Simulation summary

ScPtGaAl [C2/m]
functional: DFT-r2SCAN
stiffness coefficient c11: 221 GPa
stiffness coefficient c12: 84.2 GPa
stiffness coefficient c13: 77.0 GPa
stiffness coefficient c22: 222 GPa
stiffness coefficient c23: 115 GPa
stiffness coefficient c33: 161 GPa

C15H15FN2OS [Cc]
functional: r²SCAN+rVV10
stiffness coefficient c46: -2.3 GPa

Be2CsH5 [P4_132]
functional: DFT-r2SCAN
stiffness coefficient c11: 43.3 GPa
stiffness coefficient c12: 14.7 GPa
stiffness coefficient c44: 21.4 GPa

C10H4Cl8N2Zn [P4_2nm]
functional: r²SCAN+rVV10
stiffness coefficient c11: 18.1 GPa
stiffness coefficient c12: 7.9 GPa
stiffness coefficient c13: 13.8 GPa
stiffness coefficient c33: 20.9 GPa
stiffness coefficient c44: 12.3 GPa
stiffness coefficient c66: 7.9 GPa

LaMg2In2 [I4/mmm]
functional: DFT-r2SCAN
stiffness coefficient c11: 86.4 GPa
stiffness coefficient c12: 34.6 GPa
stiffness coefficient c13: 31.4 GPa
stiffness coefficient c33: 95.2 GPa
stiffness coefficient c44: 41.3 GPa
stiffness coefficient c66: 37.2 GPa

Bi3OSr6 [Cmc2_1]
functional: r²SCAN+rVV10
stiffness coefficient c44: 11.5 GPa
stiffness coefficient c55: 10.5 GPa
stiffness coefficient c66: 7.7 GPa

Ir3Se2Te4 [C2/m]
functional: DFT-r2SCAN
stiffness coefficient c11: 228 GPa
stiffness coefficient c12: 69.3 GPa
stiffness coefficient c13: 68.9 GPa
stiffness coefficient c22: 208 GPa
stiffness coefficient c23: 64.6 GPa
stiffness coefficient c33: 120 GPa

Hf3InPt12 [P4/mmm]
functional: DFT-r2SCAN
stiffness coefficient c11: 336 GPa
stiffness coefficient c12: 194 GPa
stiffness coefficient c13: 191 GPa
stiffness coefficient c33: 330 GPa
stiffness coefficient c44: 120 GPa
stiffness coefficient c66: 128 GPa

CuPd5Pt2 [Immm]
functional: DFT-r2SCAN
stiffness coefficient c11: 312 GPa
stiffness coefficient c12: 135 GPa
stiffness coefficient c13: 178 GPa
stiffness coefficient c22: 287 GPa
stiffness coefficient c23: 187 GPa
stiffness coefficient c33: 255 GPa

LaRhSb [I4_1md]
functional: r²SCAN+rVV10
stiffness coefficient c11: 133 GPa
stiffness coefficient c12: 69.0 GPa
stiffness coefficient c13: 88.2 GPa
stiffness coefficient c33: 162 GPa
stiffness coefficient c44: 27.9 GPa
stiffness coefficient c66: 25.0 GPa

CaGeMg3N4 [Cm]
functional: DFT-r2SCAN
stiffness coefficient c44: 53.6 GPa
stiffness coefficient c55: 93.8 GPa
stiffness coefficient c66: 67.8 GPa
stiffness coefficient c15: 1.6 GPa
stiffness coefficient c25: -12.7 GPa
stiffness coefficient c35: -19.5 GPa

AuSbTe [C2/c]
functional: r²SCAN+rVV10
stiffness coefficient c11: 89.3 GPa
stiffness coefficient c12: 33.4 GPa
stiffness coefficient c13: 14.5 GPa
stiffness coefficient c22: 46.7 GPa
stiffness coefficient c23: 10.9 GPa
stiffness coefficient c33: 110 GPa

B6Ta2Ti [P6/mmm]
functional: DFT-r2SCAN
stiffness coefficient c11: 659 GPa
stiffness coefficient c12: 115 GPa
stiffness coefficient c13: 169 GPa
stiffness coefficient c33: 490 GPa
stiffness coefficient c44: 254 GPa

γ-ZrP (Zr(H2PO4)(PO4)·2H2O)
functional: r²SCAN+rVV10
stiffness coefficient c46: 3.0 GPa

La4CoAu2 [C2/m]
functional: DFT-r2SCAN
stiffness coefficient c46: -2.4 GPa

BaCuN [C2/c]
functional: DFT-r2SCAN
stiffness coefficient c46: -1.5 GPa

Ca2RhCuGa [Imm2]
functional: DFT-r2SCAN
stiffness coefficient c11: 126 GPa
stiffness coefficient c12: 41.8 GPa
stiffness coefficient c13: 59.8 GPa
stiffness coefficient c22: 88.9 GPa
stiffness coefficient c23: 35.4 GPa
stiffness coefficient c33: 122 GPa

CuSrTe3Y [Cmcm]
functional: r²SCAN+rVV10
stiffness coefficient c44: 0.5 GPa
stiffness coefficient c55: 25.3 GPa
stiffness coefficient c66: 34.7 GPa

L11 CuPt
functional: DFT-r2SCAN
stiffness coefficient c11: 368 GPa
stiffness coefficient c12: 152 GPa
stiffness coefficient c13: 148 GPa
stiffness coefficient c33: 342 GPa
stiffness coefficient c44: 61.2 GPa
stiffness coefficient c14: -25.4 GPa

Ga2Ge3La3 [Cmcm]
functional: DFT-r2SCAN
stiffness coefficient c44: 42.4 GPa
stiffness coefficient c55: 48.9 GPa
stiffness coefficient c66: 46.5 GPa

C9H12BIO5 [P-1]
functional: r²SCAN+rVV10
stiffness coefficient c44: 8.3 GPa
stiffness coefficient c55: 8.7 GPa
stiffness coefficient c66: 8.8 GPa
stiffness coefficient c14: 0.7 GPa
stiffness coefficient c15: 0.7 GPa
stiffness coefficient c16: -3.5 GPa

FeP3 [P-1]
functional: DFT-r2SCAN
stiffness coefficient c45: 5.8 GPa
stiffness coefficient c46: -5.0 GPa
stiffness coefficient c56: -0.8 GPa

AlGa2Zn [P4/mmm]
functional: DFT-r2SCAN
remark: elastically unstable
stiffness coefficient c11: 91.5 GPa
stiffness coefficient c12: 64.9 GPa
stiffness coefficient c13: 56.9 GPa
stiffness coefficient c33: 106 GPa
stiffness coefficient c44: -12.8 GPa
stiffness coefficient c66: 9.9 GPa

TiCu2 [Cmcm]
functional: DFT-r2SCAN
stiffness coefficient c44: 20.6 GPa
stiffness coefficient c55: 64.0 GPa
stiffness coefficient c66: 66.6 GPa

HfSc4 [Cmmm]
functional: DFT-r2SCAN
stiffness coefficient c11: 108 GPa
stiffness coefficient c12: 43.6 GPa
stiffness coefficient c13: 36.4 GPa
stiffness coefficient c22: 113 GPa
stiffness coefficient c23: 27.5 GPa
stiffness coefficient c33: 130 GPa

Sr6NiRu2O12 [C2/m]
functional: r²SCAN+U
stiffness coefficient c11: 209 GPa
stiffness coefficient c12: 83.2 GPa
stiffness coefficient c13: 79.3 GPa
stiffness coefficient c22: 208 GPa
stiffness coefficient c23: 82.7 GPa
stiffness coefficient c33: 233 GPa

Al9Ba3Pd2 [Immm]
functional: DFT-r2SCAN
stiffness coefficient c44: 28.8 GPa
stiffness coefficient c55: 51.5 GPa
stiffness coefficient c66: 34.9 GPa

HfMnW [Imma]
functional: DFT-r2SCAN
stiffness coefficient c44: 89.2 GPa
stiffness coefficient c55: 69.9 GPa
stiffness coefficient c66: 80.6 GPa

Cu2SSe3SiZn [Cm]
functional: DFT-r2SCAN
stiffness coefficient c46: -0.6 GPa

As2SSc6 [C2/m]
functional: DFT-r2SCAN
stiffness coefficient c44: 68.5 GPa
stiffness coefficient c55: 52.2 GPa
stiffness coefficient c66: 75.2 GPa
stiffness coefficient c15: -10.1 GPa
stiffness coefficient c25: -6.8 GPa
stiffness coefficient c35: 17.9 GPa

La6N5F [C2/m]
functional: DFT-r2SCAN
stiffness coefficient c11: 196 GPa
stiffness coefficient c12: 73.3 GPa
stiffness coefficient c13: 78.4 GPa
stiffness coefficient c22: 200 GPa
stiffness coefficient c23: 78.8 GPa
stiffness coefficient c33: 199 GPa

HfZr2C3 [P-3m1]
functional: DFT-r2SCAN
stiffness coefficient c11: 471 GPa
stiffness coefficient c12: 114 GPa
stiffness coefficient c13: 120 GPa
stiffness coefficient c33: 466 GPa
stiffness coefficient c44: 183 GPa
stiffness coefficient c14: 8.1 GPa